DFT results

Compound; Symmetry; Functional; DOS near EF (about ±0.4 eV) [states/eV per atom]
Hf1 Mo1 Si1; P31m; DFT (PBEsol); 0.854